DFT results

amorphous In-Ga-Zn-O (In:Ga:Zn = 2:1:2), In atom (bonded to 6 O; 3.24 Å from the defect) at interstitial H (charge -1; as H on metal; nearest metals Zn at 1.7 Å, Zn at 1.8 Å, In at 3.0 Å, Ga at 3.0 Å and In at 3.2 Å) by r2SCAN (remark: not checked against measurements; a learned potential made the glass; usually not the lowest form at this charge; without the cell's charged background, about 0.2 eV higher per unit of positive charge; with the core hole its sign may differ) → initial-state In 1s core-level shift (CLS) from the mean In binding energy in the defect-free film -0.10 eV, defect-induced initial-state shift in the In 1s binding energy of the same atom 0.13 eV
diamond cubic Si (space group Fd-3m), Ir on Si's site, net spin 1 μB at charge 0 and 0 μB at charge -1 by DD-r2SCAN → (0/−) thermodynamic transition level above the valence band edge 0.96 eV, (0/−) thermodynamic transition level below the conduction band edge 0.19 eV; vs lab value: Si (Fd-3m): defect level below the conduction band = 0.24 eV (for Ir, acceptor, substitutional, DLTS)
SiH3SiH2 adsorption on the Ru/Si-terminated CsCl-type RuSi(110) surface bearing 12.3 O per nm², surface cell area 0.97 nm² by rev-vdW-DF2 (remark: the surface itself rearranges; the layer rearranges into a lower form than its reference; the search may have missed a lower arrangement of the layer; may include a further rebuilding of the surface) → minimum bond length from adsorbed-species silicon to surface ruthenium 2.50 Å, shortest adsorbate-surface Si-Si bond length 2.75 Å, minimum bond length from adsorbed-species hydrogen to surface ruthenium 2.00 Å, r_max(Si–H), adsorbate-internal bonds 1.56 Å, intra-adsorbate Si–Si bond length 2.36 Å
the reaction Ru(dmbd)(CO)3* + O* → Ru(CH3C(CH2)C(CH2)CH2)(CO)3* + OH* on Ru(10-15), dmbd: 2,3-dimethylbutadiene by rev-vdW-DF2 → stretched C-H bond length in the TS geometry (bond breaking) 1.48 Å, forming H-O bond distance at the TS 1.26 Å, abs(ν_imag) at the TS, rigid slab 1644 1/cm, zero-point energy contribution to the forward activation barrier -0.19 eV
4H-SiC (space group P6_3mc), pair made of B incorporated on the Si sublattice and a C-on-Si antisite, 4H polytype, charge 0, C1 symmetry, local vibrational mode: the highest of 5 found about its light atoms, mostly of atoms other than the defect's C and B, in a phonon gap by r2SCAN (remark: its lab check passed, but had no case like this; further local modes may be missing) → harmonic vibrational frequency shift on substituting ¹³C for the defect's ¹²C -1.0 1/cm, Δω_harm (¹²C→¹³C, one C at 1.68 Å from defect C) -7.1 1/cm
amorphous In-Ga-O with In:Ga = 1:1, In atom (with a share of the trapped electrons; neighbours O at 2.11, 2.12, 2.25 and 2.26 Å; nearest metal Ga at 2.67 Å; 3.15 Å from the defect) at interstitial H (charge -1; as a hydroxyl; nearest metals Ga at 2.3 Å, Ga at 2.5 Å, In at 2.5 Å, In at 3.2 Å and In at 3.2 Å) by LAK ΔSCF on r2SCAN geometries (remark: not checked against measurements; a learned potential made the glass; metals trap two of the electrons, and in HSE06 such forms are almost never as stable as charge +1; includes a lasting rearrangement of the glass; without the cell's charged background, about 0.2 eV higher per unit of positive charge) → In 3d core-level shift (CLS) from the mean In binding energy in the pristine film -0.54 eV
NH2/H-terminated GaN(10-10) (NH2 on every top Ga, H on every top N) with 2.0 HF nm⁻² adsorbed, 0.99 nm² surface cell by rev-vdW-DF2//r2SCAN+rVV10 → E_vac(modified) − E_vac(unmodified), each relative to the potential deep in the slab 0.23 eV
amorphous In-Ga-Zn oxide (In:Ga:Zn = 1:3:2), Ga atom (with a share of the trapped electrons; neighbours O at 1.89, 1.89 and 1.91 Å; nearest metal Ga at 2.38 Å; 1.74 Å from the defect) at an O vacancy holding one H (charge -1; as H on metal; the missing O was bonded to 2 Ga and 1 Zn; nearest metals Ga at 1.5 Å, Ga at 1.7 Å, Zn at 2.3 Å, Ga at 3.2 Å and Ga at 3.3 Å) by r2SCAN (remark: not checked against measurements; a learned potential made the glass; metals trap two of the electrons, and in HSE06 such forms are almost never as stable as charge +1; without the cell's charged background, about 0.2 eV higher per unit of positive charge; with the core hole its sign may differ) → initial-state Ga 1s core-level shift (CLS) from the mean Ga binding energy in the defect-free film -0.07 eV, defect-induced initial-state shift in the Ga 1s binding energy of the same atom -0.10 eV
α-quartz SiO2(10-10) surface with 7.6 vicinal Si-OH groups per nm², etch step (*O)2SiF2 + HF(g) + HF(g) → (*O)SiF3 + *OH + HF(g) (HF breaking the Si-O back bond, with a second HF as the proton's relay; once the site has reacted with 1 HF), 1.31 nm² surface cell by r2SCAN+rVV10 → vibrational zero-point correction to ΔE‡ with respect to the pre-reaction adsorption complex -0.08 eV, zero-point energy difference, transition state minus isolated reactants 0.08 eV, zero-point energy correction to the co-adsorption energy of the two reactant molecules 0.16 eV, zero-point energy correction to the reaction energy from separated reactants to separated products 0.08 eV
c-BN, pair made of Be incorporated on the B sublattice and C incorporated on the N sublattice, charge -1, spin 1/2, about C3v symmetry, nucleus: N with 4 B at 1.55 to 1.59 Å, 2.45 Å from the atom with the most spin, mean of 3 alike by HSE06 → ¹⁴N HFC principal value Aii (lowest in magnitude) 8.47 MHz, ¹⁴N A-tensor eigenvalue of intermediate magnitude 8.53 MHz, largest-magnitude principal component of the nitrogen-14 hyperfine interaction 16.8 MHz, core spin-polarisation contribution to the ¹⁴N Fermi contact term -2.48 MHz
Ge(111) whose top-layer Ge atoms each carry one H, etch step (*Ge)GeI3 + I(g) → *Ge• + GeI4(g) (I• breaking the last Ge-Ge back bond), 1.25 nm² surface cell by r2SCAN+rVV10 (remark: this method missed its lab check on barriers; a barrierless path may exist; other bonds change too; semilocal DFT tends to lower or remove radicals' barriers) → activation barrier relative to the adsorbed state 0.81 eV, overall barrier height with desorption, max(Ej − Ei) for state j after state i 0.81 eV
HCOOH* → HCOO* + H* on EtCp-precovered Ir(111) (1.2 EtCp/nm²), surface cell area 1.61 nm² by r2SCAN+rVV10//rev-vdW-DF2 (remark: the same calculation in rev-vdW-DF2 missed its lab check on clean surfaces' barriers) → energy barrier for the surface reaction from the adsorbed initial state 0.20 eV, reverse Ea relative to isolated adsorbed products 1.00 eV
Si-N cleavage reaction in silicon nitride wet etching by aqueous HF2⁻ (model cluster SiF3-NHSiH3), 2 additional explicit water molecules, 1 M etchant, associative mechanism by LC-ωPBE-D3(BJ)/SMD//B3LYP-D4 (remark: this method missed its lab check; in ωB97M-V/SMD it lies below a neighboring minimum, so is no barrier from that side) → Gibbs energy ΔG of transition state 2 (transfer of hydrogen) relative to the infinitely separated reactants at 25 °C -7.8 kJ mol⁻¹, TS3 free energy relative to the reactants at infinite separation (Si-O bond-forming step with H transfer, T = 25 °C) -2.2 kJ mol⁻¹
the second intermediate in the aqueous cleavage of the Si-N bond of Si(CH3)(NH2)2-NHSiH3 (a cluster model of SiCN) by F⁻ with NH4⁺, 3 further explicit waters, etchant at 1 mol/L, its parts already together, associative path; at this point: adduct by ωB97M-V/SMD//B3LYP-D4 → Wiberg index of the scissile Si–N bond to the leaving group 0.75, IAO net charge q(Si) of the central atom 1.68 e, q_IAO(leaving N) -1.17 e, new-bond Si–F Wiberg index 0.32
the aqueous cleavage of the Si-N bond of SiF2-NH in the ring SiF2NH(SiH2NH) (a cluster model of silicon nitride) by H3PO4, 3 further explicit waters, etchant at 1 mol/L, associative path by ωB97M-V/C-PCM//B3LYP-D4 (remark: this method missed its lab check; no saddle was found, so a constrained structure stands in for it) → free energy of the Si–O bond-forming transition state TS1 relative to the isolated reactants at 25 °C 35.8 kJ mol⁻¹
bare Ta(110), Cl atom (in BCl; bonded to B) of reacted BCl3 (split into BCl (on Ta) and 2 × Cl (on Ta)), coverage 0.81 per nm² by PBEsol ΔSCF on r2SCAN+rVV10 geometries (remark: not checked against measurements; other products may be lower) → ΔBE(Cl 2p3/2) vs. Cl bonded to B in BCl3(g) (adsorbate-free surface work function Φ added) -3.42 eV
amorphous Ga-Zn-O with Ga:Zn = 1:1, O atom (bonded to 1 Ga and 2 Zn; 3.71 Å from the defect) at interstitial H (charge -1; as H on metal; nearest metals Zn at 1.7 Å, Zn at 1.7 Å, Zn at 3.2 Å, Ga at 3.3 Å and Ga at 3.3 Å) by r2SCAN (remark: not checked against measurements; a learned potential made the glass; usually not the lowest form at this charge; without the cell's charged background, about 0.2 eV higher per unit of positive charge; with the core hole its sign may differ) → initial-state O 1s core-level shift (CLS) from the mean O binding energy in the defect-free film -0.60 eV, defect-induced initial-state shift in the O 1s binding energy of the same atom -0.18 eV
initially bare monoclinic HfO2(-111), then modified (O replaced by 2 Cl: 0.8 per nm²), recoil ejection of Hf from the surface, kick along the outward normal to the Hf atom, which has 5 Hf-O and 2 Hf-Cl bonds to the surface and lies 1.77 Å below the highest atom, 1.31 nm² cell at 0 K by r2SCAN molecular dynamics (remark: not checked against measurements; may be off, as the trajectory didn't conserve energy well; it passes close to another atom) → recoil threshold Eth, Hf removed as HfCl2O 24.9 eV
amorphous Ga-Zn-O with Ga:Zn = 5:1, Ga atom (neighbours O at 1.85, 1.86 and 1.89 Å; H at 2.10 Å; nearest metal Ga at 2.70 Å; 1.72 Å from the defect) with the most spin in its sphere at an O vacancy holding one H (charge 0; as H on metal; the missing O was bonded to 3 Ga; nearest metals Ga at 1.6 Å, Ga at 1.7 Å, Ga at 2.3 Å, Ga at 3.3 Å and Ga at 3.4 Å) by r2SCAN (remark: not checked against measurements; a learned potential made the glass; this method's Ga and In couplings were 30 to 70% too small in two measured radicals; the isotropic part lacks core polarization; this form is never the stable one in HSE06) → Fermi contact term of the ⁶⁹Ga nucleus 2550 MHz, ⁶⁹Ga hyperfine tensor principal component with the smallest absolute value 2487 MHz, ⁶⁹Ga hyperfine principal value (intermediate in magnitude) 2488 MHz, principal ⁶⁹Ga HFCC (largest in magnitude) 2675 MHz
gaseous sulfur dioxide (SO2), O atom (bonded to S; one of 2 alike), one molecule in free space by all-electron r2SCAN ΔSCF on r2SCAN+rVV10 geometries → O 1s XPS peak shift in binding energy, referenced to O with 2 bonded H neighbours in H2O vapour -0.11 eV
wurtzite AlN (space group P63mc), Hf on Al's site next to O on N's site, charge -1, spin 1/2, about Cs symmetry, nucleus: Hf with 1 O at 2.08 Å and 4 N at 2.09 to 2.84 Å, part of the defect and with the most spin by HSE06 (remark: hardly checked against measurements for such a metal; the orbital term is left out, and may be large; the isotropic part lacks core polarization) → ¹⁷⁷Hf isotropic hyperfine parameter a_iso 11.0 MHz, dipolar ¹⁷⁷Hf hyperfine coupling constant T (A∥ = a_iso + 2T) -11.8 MHz
alpha-Al2O3 (space group R-3c), Ga on Al's site next to Mg on Al's site, charge +1, spin 1, about C1 symmetry, nucleus: O with 4 Al at 1.87 to 2.01 Å, 2.5 Å from the atom with the most spin by HSE06 → Np↑ − Np↓ in the atom's PAW sphere 0.107 electrons
C dangling bond on a C adatom above a subsurface second-layer C, back-bonded to three Si, near the interface of SiO2 with the polar (0001) and (000-1) faces of 4H-SiC, 0.5 Å into the amorphous SiO2 from interface 1, the Si face, (0001), of 4H-SiC against SiO2, total charge 0, reaction: among the atoms of C• + H2O, a step that breaks Si-C and O-H and forms C-H by r2SCAN (remark: one path at one site in one model; the start is hardly a minimum; not checked against measurements) → initial-state energy relative to the isolated neutral dangling bond and gas-phase H2O -0.05 eV
(CH3)2NNH2(ads) → CH3N(CH2)NH2(ads) + H(ads) on Mo(110) at a Cl precoverage of 8.0 nm⁻², surface cell area 1.12 nm² by rev-vdW-DF2 (remark: this method missed its lab check on clean surfaces' barriers; the barrier may be too high, as the path starts above the reactants' lowest state) → ETS − E(gas-phase reactant) 0.56 eV, ΔEa,app (covered − clean), with gas-phase reference states 1.85 eV
F occupying the oxygen site in amorphous 1:3:6 In-Ga-Zn oxide, at the oxygen site with four zinc nearest neighbours at 1.93, 1.98, 2.00 and 2.11 Å prior to defect formation by HISS (remark: a learned potential made the glass; not checked against measurements; one site in one model) → Fermi level, counted upwards from the conduction band minimum, at which the ion takes two electrons and parts into a neutral O vacancy and a distant ion (charge +1) 0.25 eV
MgZnO2 (Pmc2₁) with Cl replacing 1.56% of the O atoms, a dopant density of 6.6×10²⁰ cm⁻³, ordered alloy, periodic array of neutral dopants, site beside 2 Mg and 2 Zn, at the undoped r2SCAN lattice, site symmetry m, no spin-orbit coupling by r2SCAN (remark: the same calculation in HSE06 missed its lab check; another form is close in energy, and other methods may prefer it) → Fermi level position with respect to the valence band edge (EF − Ev) 3.426 eV, absorption-edge blueshift 0.775 eV, electron optical effective mass 0.442 m_0, unscreened free-carrier plasma energy 1.44 eV
H2 dissociation (H2* → 2 H*) on Rh(211) with 2.8 preadsorbed CH2CHCH2 per nm², surface cell area 1.07 nm² by rev-vdW-DF2 (remark: this method missed its lab check on clean surfaces' barriers; an adsorbed state may be short-lived; it may split as it lands; the barrier may be too high, as the path starts above the reactants' lowest state) → energy barrier for the surface reaction from the adsorbed initial state 0.29 eV
oxygen interstitial close to the amorphous HfO2/amorphous Al2O3 interface, in Al2O3 (amorphous), d = 1.9 Å from interface 1, bonded neighbours 1 Al + 2 Hf and 2 Al + 1 Hf in charge states +2 and -2, respectively by HSE06 (remark: one site in one model; a metastable level; the defect moves or rebonds away from this site; its depth differs with its charge; this method missed its lab check) → thermodynamic charge-state transition energy (0/-1) measured from the valence band top of amorphous HfO2 3.14 eV, separation between the amorphous HfO2 conduction-band edge and the 0/-1 trap level, EC − Et 2.42 eV, thermodynamic charge-state transition energy (0/-1) measured from the valence band top of amorphous Al2O3 3.22 eV, separation between the amorphous Al2O3 conduction-band edge and the 0/-1 trap level, EC − Et 2.22 eV
zinc-blende AlP, Fe incorporated on the Al sublattice, neutral defect with 5 unpaired electrons, concentration 1 × 10²⁰ cm⁻³ by PBEsol (partly with r2SCAN force constants) + T-matrix and Boltzmann transport (remark: the same calculation in r2SCAN missed its lab check; leaves out scattering by the defect's spin or reorientation) → lattice thermal conductivity at 300 K with defect scattering from the mass difference only 62.9 W/(m K), κ_lat at 300 K with the defect modeled as a pure force-constant perturbation 67.9 W/(m K)
titanium adatom on aluminum (100) by transition-state theory on PBEsol with r2SCAN+rVV10's prefactor (remark: the same calculation in r2SCAN+rVV10 missed its lab check on barriers; functionals disagree on its spin; the prefactor is assumed, and may be tenfold off) → surface exchange rate per path for the adatom at 25 °C 2.2e+09 s⁻¹, surface exchange rate per path for the adatom at 100 °C 1e+10 s⁻¹, surface exchange rate per path for the adatom at 250 °C 5.7e+10 s⁻¹, surface exchange rate per path for the adatom at 400 °C 1.5e+11 s⁻¹
trigonal V2N (space group P-31m), interstitial B (B_{i}) diffusion by r2SCAN (remark: not checked against measurements; the lowest interstitial has a host atom off its site, which may take a high barrier to reach; in the undisturbed crystal it would dissolve less, bind to vacancies more strongly and perhaps move faster) → Em (3D diffusion, without ZPE) 2.69 eV, activation barrier for 3D migration including zero-point vibrational energy 2.68 eV
rutile (TiO2), Y incorporated on the Ti sublattice, charge 0, spin 1/2, about C1 symmetry, nucleus: Y with 6 O at 2.15 to 2.20 Å, part of the defect, 3.52 Å from the atom with the most spin by HSE06 (remark: the isotropic part lacks core polarization) → smallest-magnitude principal value of the ⁸⁹Y hyperfine tensor 0.15 MHz, ⁸⁹Y principal hyperfine coupling constant (intermediate in magnitude) 0.28 MHz, largest-magnitude principal value of the ⁸⁹Y hyperfine tensor 0.38 MHz